First-principles data

Q: What does PBE0-D3(BJ) on r2SCAN+rVV10 geometries give for the reaction Si-O + HCl → Si-Cl + H-O of one molecule with one Si-O bond in a-SiO₂ (for the bond with the lowest-energy transition state found) (remark: barely checked against measurements; a learned potential made the glass; probably about 0.2 eV too low, to judge by coupled cluster on molecules; a higher saddle may lie on the way)?
A: The barrier to reaction from the molecule's energetically most favourable state beside the bond is 1.01 eV.

Task: estimate the HSE06-D3(BJ)//r2SCAN+rVV10 result for the etch step (*Si)(*SiH)SiF2 → the surface without it + SiF2(g) (SiF2 leaving; once the site has reacted with 1 HF) on Si(110) surface with each topmost Si atom bonded to one H atom (simulation cell of 1.25 nm²) (remark: r2SCAN+rVV10 missed its lab check on barriers).
Answer: reaction barrier height 2.20 eV and activation energy of the reverse reaction starting from the adsorbed products 0.57 eV

Q: What does HSE06-D3(BJ)//r2SCAN+rVV10 give for the reaction O-H* + RuO4 → O-RuO3(OH)* on hydroxylated wurtzite ZnO(0001), with 5.6 bridging OH per nm² (1.08 nm² cell) (remark: r2SCAN+rVV10 missed its lab check on barriers; a higher saddle may lie on the way; includes a rearrangement of the surface; its electronic state is in doubt; the path was followed in a higher electronic state; the polar slab has an unscreened field)?
A: The ETS − EIS, with the adsorbed state as initial state (IS) is 0.51 eV.

Q: What does r2SCAN+rVV10 give for the etch step *RuO3 + *O → RuO4(g) (the Ru is an adatom, and takes O from the terrace) on Ru(0001) with 8.9 O per nm² on its terrace (1.01 nm² cell) (remark: not checked against measurements; a higher saddle may lie on the way; a lower path may exist)?
A: The barrier height is 1.13 eV, the activation energy of the reverse reaction, measured from the adsorbed products is 0.03 eV and the overall energy barrier, desorption included (largest energy rise from any state to any later state) is 4.33 eV.